CaNaP (space group F-43m), wavelength: 1550 / crystal optics for second-harmonic generation (r2SCAN+rVV10's bands, shifted to HSE06's gap) / Δn(1550 nm) 0.000